## BIrNY (space group P4/nmm, no. 129)
r2SCAN results
remark: metallic, and in good metals electrons carry most of the heat
Pugh's ratio B/G: 2.02
P-wave velocity VP: 6.11 km/s
shear-wave speed cs: 3.34 km/s
vm: 3.72 km/s
TD: 472 K
κph,min: 1.3 W m-1 K-1

## CoPd₃ (space group R3̄m, no. 166)
r2SCAN results
heat of formation: 0.01 eV atom⁻¹

## SrCd₂Br₆·8H₂O (space group P2₁2₁2, no. 18)
r2SCAN + spin-orbit coupling results
valence-band spin splitting Δv: 0.00 meV
conduction-electron spin splitting: 0.00 meV

## CuF₈Li₂Pb (space group Cmmm, no. 65)
r2SCAN+U results
total magnetic moment per atom: 0.00 μB/atom